DFT results

tin(II) bromide iodide (Pnma, #62) was studied in an optimally tuned hybrid with spin-orbit coupling, where its computed E_g equals 3.2 eV.
BrF3Si (R3m, #160) was studied in HSE, where its computed E_g equals 6.7 eV.
Within HSE, GaI7Te (Cm, #8) is found to have a computed E_g of 1.7 eV.
Within HSE, ordered Hg0.5Cd0.5Se (I-42d, #122) is found to have a computed E_g of 0.7 eV.